DFT results

Q: What does DFT-PBEsol give for a freestanding sheet of CuTe (copper(II) telluride) (biaxial strain ε∥ = +1%)?
A: The minimum optical phonon frequency ω_min at the Γ point (imaginary modes negative) is 70.51 1/cm.